First-principles data

Crystal, Symmetry, System, Functional, Remark, Result
TlPtBiO6, P312, "(10-10) biaxial strain, ε_∥ = +1.6%, ε_⊥ = 0", r²SCAN, -, "near-Fermi-level density of states (DOS, window half-width ≈ 0.2 eV) 0.182 states/eV per atom; strain-induced change in total energy 5.288 meV atom⁻¹; average of the two in-plane principal stresses (tension taken as positive) 4.182 GPa"
lithium hexahydridoplatinate(IV) (Li2PtH6), Fm-3m, -1% [110] uniaxial strain, vdW-DF-C09, -, average volume per atom 8.0 A^3/atom
TiFeIr6, P-6m2, -, TPSS, not the ground state, "near-Fermi-level density of states (DOS, window half-width ≈ 0.2 eV) 0.759 states/eV per atom; spin polarization ratio near the Fermi energy 34.59 %; largest on-site spin moment 2.491 μB"
Pt3Ni2CuAl6, Cmmm, -2.25% equibiaxial strain in (001), AM05, -, "near-Fermi-level density of states (DOS, window half-width ≈ 0.4 eV) 0.367 states/eV per atom"
MgAg2TeSe4, Imma, -, SevenNet-0 (machine-learned potential), -, bulk modulus B 51 GPa
HfTiCu, P4/nmm, -, GGA-PBEsol, -, average volume per atom 16.4 A^3/atom
MnAg5Al, P4/mmm, -, HSE, -, calculated bandgap energy 0.00 eV
La2Te2HF, P-6m2, -, rSCAN, -, "calculated direct gap E_g,dir 1.976 eV"
C10H24Cu2N4O8, P-1, P = 2 GPa, PBEsol+U+SOC, not the ground state, net magnetization 0.04 μB/atom
ScAl3N4, R3m, "-2.25% biaxial strain in the (11-20) plane, other dimensions held", AK13, -, average electron effective mass 1.81 m_0
Ca4MgSe5, R-3m, -, LDA, -, calculated bandgap energy 2.16 eV
Ba3Ti2O7, Imm2, -2% biaxial strain in the (010) plane, rigid-ion Morse (force field), doubtful, strain-induced change in total energy 7.094 meV atom⁻¹; average of the two in-plane principal stresses (tension taken as positive) -4.116 GPa
CdInGaGeN4, I-4, -1% [100] uniaxial strain, MACE-MPA-0 (machine-learned potential), -, strain-induced change in total energy 0.453 meV atom⁻¹; uniaxial tensile stress (negative in compression) -1.029 GPa
IrCoSi, P4/nmm, -, r²SCAN, -, average volume per atom 12.2 A^3/atom
Cu4MnTe3Se, Cm, -, PBEsol+DMFT, -, long-time d-shell moment in the paramagnet (maximum over sites) 3.663 μB; largest instantaneous d-shell moment m_inst 3.802 μB
YWN3, C2/c, P = 7.5 GPa, r²SCAN, -, "calculated direct gap E_g,dir 2.718 eV"